We ran r²SCAN+U ΔSCF, scaled to measurement on Lu6Sr2O11 (P1) and found that its est. lowest Eu(II) 4f-to-5d transition energy in absorption is 2.21 eV.

We ran r²SCAN+U ΔSCF, scaled to measurement on Lu3LiO5 (C2) (site: Lu1) and found that its est. lowest Eu(II) 4f-to-5d transition energy in absorption is 2.24 eV.